First-principles data

crystal; symmetry; case; functional; volume [Å³ per atom]
Cd3STe2; Cm; at 1 GPa; DFT (r2SCAN); 31.1